Within MS0, Al1 Ir1 Ti1 Zn1 in #216 ([111] axis strained uniaxially by -3%) is found to have an energy relative to the unstrained cell of 14.31 meV/atom and a uniaxial stress, positive in tension of -10.32 GPa.

Cd2 Mg1 O4 Zn1 in #160 (sheared by +1.8% between the [0001] and [11-20] axes) was studied in DFT (PBEsol), where its energy relative to the unstrained cell equals 0.211 meV/atom and its shear stress equals 0.270 GPa.

Cd1 Te2 Zn1 in #25 (ε_biax = +2% in the (001) plane, all other strains zero) was studied in DFT-LDA, where its energy relative to the unstrained cell equals 7.621 meV/atom and its mean in-plane stress, positive in tension equals 1.939 GPa.

Within PET-OMAD-S (machine-learned potential), Ca2 S1 Se1 in #166 (biaxially strained by +0.75% in the (0001) plane) is found to have an energy relative to the unstrained cell of 0.826 meV/atom and a mean in-plane stress, positive in tension of 0.738 GPa.

B20 CoSi in #198 ([111] axis strained uniaxially by +3%) was studied in MACE-MPA-0 (machine-learned potential), where its energy relative to the unstrained cell equals 9.703 meV/atom and its uniaxial stress, positive in tension equals 9.388 GPa.

As1 B1 Si2 in #122 (biaxially strained by +1.5% in the (001) plane) was studied in PBEsol+D3, where its energy relative to the unstrained cell equals 4.680 meV/atom and its mean in-plane stress, positive in tension equals 3.029 GPa.

Within DFT (PBEsol), In1 N1 in #216 (biaxially strained by -3% in the (110) plane) is found to have an energy relative to the unstrained cell of 20.92 meV/atom and a mean in-plane stress, positive in tension of -7.190 GPa.

Within r2SCAN meta-GGA, As2 K3 Na2 Rb1 in #156 ([11-20] axis strained uniaxially by -2%) is found to have an energy relative to the unstrained cell of 1.322 meV/atom and a uniaxial stress, positive in tension of -0.644 GPa.

Within PET-OMat-S (machine-learned potential), La1 N1 Ru2 Si2 in #139 ([110] axis strained uniaxially by +3%) is found to have an energy relative to the unstrained cell of 7.158 meV/atom and a uniaxial stress, positive in tension of 4.748 GPa.

wurtzite AlAs ([0001] axis strained uniaxially by -1.2%) was studied in DFT (PBEsol), where its energy relative to the unstrained cell equals 1.379 meV/atom and its uniaxial stress, positive in tension equals -1.588 GPa.

Within r²SCAN+rVV10+SOC, Cs2 F4 Sr1 in #139 (biaxially strained by +1% in the (001) plane) is found to have an energy relative to the unstrained cell of 1.127 meV/atom and a mean in-plane stress, positive in tension of 0.758 GPa.

In1 Sc1 Se3 Zn1 in #63 (ε_biax = +2% in the (010) plane, all other strains zero) was studied in PET-OMAD-S (machine-learned potential), where its energy relative to the unstrained cell equals 5.342 meV/atom and its mean in-plane stress, positive in tension equals 1.777 GPa.